| Formula | Space group | Functional | Remark | ΔE_mix vs. P2/m Bi2Sb2STe5 and P2/m Bi2In2STe5 [meV per atom] |
|---|---|---|---|---|
| Bi2InSbSTe5 | Pm | DFT-LDA | doubtful: it includes the strain energy of another functional's geometry | -3.708 |